Simulation summary

hybrid DFT (HSE06) run on monoclinic Sn₂HgZnTl₄S₈ (P2, #3) finished: E_mix (ref. Tl₂HgSnS₄ and Tl₂ZnSnS₄, both C2) = 8.550 meV per atom